rutile vanadium(IV) oxide, (001) surface plane, 4.2 Å thin film by vdW-DF-cx -> magnetic moment 0.11 μB per atom
rhombohedral GaFe3O6 in R3, no. 146 by SCAN -> magnetic moment 1.36 μB per atom